First-principles data

Task: estimate the DFT-r2SCAN result for ordered Ta0.5Nb0.5Ge2(010) surface in C2/m (10.1 Å thick).
Answer: surface energy 1.99 J/m2

Task: estimate the rVV10 result for an atomically thin sheet of AsSe2 in C2/m (2 layers thick) (remark: doubtful).
Answer: ionization energy 5.00 eV

Q: What does r2SCAN+SOC give for CeRuSn(001) surface in C2/m (14.4 Å thick) (remark: doubtful: it includes the strain energy of another functional's geometry)?
A: The surface energy is 1.22 J/m2.

Q: What does PBEsol+D3(BJ) give for Sb3As5Te6 in Pm (remark: doubtful: it includes the strain energy of another functional's geometry)?
A: The formation energy is 0.05 eV/atom.

Q: What does HSE12+SOC give for InAlTe3 in P21/c?
A: The theoretical smallest direct gap is 1.482 eV.

Q: What does SG4 give for Ga8PGeAs5Sb in P1 (two dopants in close proximity) (remark: doubtful: it includes the strain energy of another functional's geometry)?
A: The interaction energy of the pair (negative for attraction) is 0.057 eV.

Q: What does DFT-PBEsol give for Zn_Ag in K2AgSb in Cmcm (substitution level 1/8)?
A: The theoretical widest gap near the Fermi level is 1.035 eV and the theoretical gap between filled and empty levels is 0.000 eV.

Q: What does DFT-HSE06 give for ZrNiSi(001) surface in P4/nmm (12.7 Å thick)?
A: The theoretical band gap is 0.00 eV.

Q: What does r2SCAN+D3(BJ) give for an atomically thin sheet of VPtSe4 in C2/m (2 layers thick)?
A: The largest spin moment on one atom is 1.288 μB.

Q: What does DFT-PBEsol give for wurtz-stannite AgCd2GaSe4 in Pmn2_1?
A: The hole mass (harmonic mean over directions) is 0.149 m_e.

Q: What does TASK give for BeP2(100) surface in P2_1/c (7.9 Å thick)?
A: The electron affinity is 3.53 eV.

Task: estimate the DFT-PBEsol result for Zn_Ag (q = 0) (site 5 of 5) in Ag12Zn3Sn in P4/mmm (32-atom cell, μi = μi(pure element)).
Answer: formation energy 0.01 eV

Task: estimate the r2SCAN+D3(BJ) result for a sheet of HgB2C8N8 in P-3m1 (2 layers).
Answer: theoretical band gap 4.95 eV

Q: What does DFT-r2SCAN give for Ta2Pd4Au3(001) surface in C2/m (16.3 Å thick)?
A: The surface energy is 1.67 J/m2.

Task: estimate the PET-MAD-S 1.6 (machine-learned potential) result for Pb substituting for Al in Al in I4/mmm (1 in 36).
Answer: substitution energy 1.47 eV

Q: What does DFT-r2SCAN give for Sn substituting for Ga in Ba5InGa2 in Fmmm (1 in 8)?
A: The lattice constant a is 12.48 Å, the lattice constant b is 12.54 Å, the lattice constant c is 17.45 Å, the mean distance from the doped site to its nearest neighbour is 2.814 Å and the change in volume per atom is 0.739 %.